crystal, case, method, magnetic moment summed over the atomic spheres of the SiF at 8.8 fs [μB], magnetic moment summed over the atomic spheres of the SiF at 19.3 fs [μB], magnetic moment summed over the atomic spheres of the SiF at 29.8 fs [μB], magnetic moment summed over the atomic spheres of the SiF at 44.8 fs [μB], magnetic moment summed over the atomic spheres of the SiF at 61.3 fs [μB], magnetic moment summed over the atomic spheres of the SiF at 79.3 fs [μB]
"Si(100)-(2×1), with one OH and one H on each dimer, and every OH on the same side of the row, then modified (OH replaced by F: 3.4 per nm²)", "recoil ejection of SiF from the surface, kick along the outward normal to the group SiF as a whole, which has 3 Si-Si bonds to the surface and whose Si lies 1.51 Å below the highest atom, 1.18 nm² cell at 0 K, one trajectory after a recoil of 8.666 eV", r2SCAN molecular dynamics, 0.00, 0.00, 0.00, 0.00, 0.00, 0.00